{"compound": "reaction RuBr(CO)₂(g) → RuBr(CO)(g) + CO(g)", "method": "ωB97M-V//ωB97X-D3(BJ)", "remark": "not checked against measurements; a ground state's spin is unsure", "energy required to break the bond at T = 0 K [eV]": 1.97}
{"compound": "bare W(110)", "system": "reaction Hf(NMe2)4 → C8H23HfN4* + H* (by C-H scission; Hf(NMe2)4 = tetrakis(dimethylamido)hafnium) at a full inhibitor layer of hexafluoroacetylacetone (enol) (bound by Hhfac → C5HO2F6* + ½ H2; 2.0 per nm²), 1.48 nm² cell, gas at 10 Pa", "method": "transition-state theory on rev-vdW-DF2//r2SCAN+rVV10", "remark": "not checked against measurements; a product has no bond to the surface, and might desorb; the inhibitors move aside, over an unknown barrier; with estimated vibrations", "common logarithm of the rate coefficient for the reverse process (per second) at 250 °C": 3.8}
{"compound": "single interstitial Ru atom in a-GeSe₂", "system": "0 charge state, average over supercells", "method": "r2SCAN meta-GGA", "remark": "a learned potential made the glass; a saddle is unconfirmed; an electronic state is unsure", "Bader charge of Ru at the migration saddle point [e]": 0.27, "saddle-point net spin moment for migration [μ_B]": 0.7, "NN distance of Ru (migration transition state, TS) [angstrom]": 2.31, "glass strain energy at the top of the migration barrier [eV]": 3.37}
{"compound": "fcc Cu(001)/O (7 atoms/nm²)/fcc Cu(001) interface", "system": "stacking from bottom to top, close-packed rows parallel", "method": "RPBE", "remark": "the same calculation in r2SCAN missed its lab check; an idealized interface; the parted faces rebuild", "interface-stack work of separation, weakest plane [J/m2]": 0.78}
{"compound": "H monomer on Rh(111)", "method": "DFT (PBEsol)", "shortest distance to an Rh atom at the transition state of the lowest-barrier hop [angstrom]": 1.75, "Δz from the clean surface's topmost atom, at the saddle point of the hop with the lowest activation energy [angstrom]": 1.13, "Bader charge at the saddle point of the lowest-barrier hop [e]": -0.11, "Hirshfeld spin moment (absolute value) of the diffusing adatom at the top of the lowest hopping barrier [μ_B]": 0.00}
{"compound": "P adatom defect in free-standing monolayer MoS₂ (2H phase)", "method": "r2SCAN+rVV10", "remark": "the same atoms are lower as another defect; such values missed their lab check", "ε(0/1+) − Ev [eV]": 0.33, "Ec − ε(0/1+) [eV]": 1.44, "(+1/0) transition level referenced to vacuum [eV]": -5.83, "ε(1−/0) − Ev [eV]": 1.65, "Ec − ε(1−/0) [eV]": 0.12, "(0/-1) transition level referenced to vacuum [eV]": -4.51}
{"compound": "N adatom overlayer on Ru(0001)", "system": "A = 1.02 nm²", "method": "r2SCAN+rVV10//rev-vdW-DF2", "adsorbate formation energy averaged over the layer, 13.8 nm⁻², with the chemical potential set by N₂(g) [eV]": -0.08, "adsorbate formation energy averaged over the layer, 15.7 nm⁻², with the chemical potential set by N₂(g) [eV]": 0.18}
{"compound": "single Cl₂ molecule on pristine free-standing 2D SiO₂ (hexagonal bilayer)", "system": "at the physisorption minimum", "method": "HSE06-D3(BJ) on r2SCAN+rVV10 geometries", "calculated E_gap(Γ) for a sheet supercell of 84 atoms [eV]": 4.87}